Calculated properties

compound & case & functional & result \\
\hline
gaseous SOF4 & name: thionyl tetrafluoride & ωB97M-V//ωB97X-D3(BJ) & fluorine 2p content of the orbital containing the added electron in the relaxed negative ion 53 %; sulfur 3s content of the orbital containing the added electron in the relaxed negative ion 22 %; sulfur 3p content of the orbital containing the added electron in the relaxed negative ion 19 %; r$_{rms}$ of the extra electron's orbital in the relaxed anion 1.6 angstrom \\
gaseous S2F10 & name: disulfur decafluoride & ωB97M-V//ωB97X-D3(BJ) & fluorine 2p content of the orbital containing the added electron in the relaxed negative ion 48 %; sulfur 3s content of the orbital containing the added electron in the relaxed negative ion 34 %; sulfur 3p content of the orbital containing the added electron in the relaxed negative ion 14 %; r$_{rms}$ of the extra electron's orbital in the relaxed anion 1.9 angstrom \\
gaseous SbF5 & name: antimony pentafluoride & ωB97M-V//ωB97X-D3(BJ) & fluorine 2p content of the orbital containing the added electron in the relaxed negative ion 42 %; antimony 5s content of the orbital containing the added electron in the relaxed negative ion 34 %; antimony 5p content of the orbital containing the added electron in the relaxed negative ion 18 %; added-electron orbital character not attributable to occupied free-atom shells (geometry-optimized anion) 4 %; r$_{rms}$ of the extra electron's orbital in the relaxed anion 1.8 angstrom \\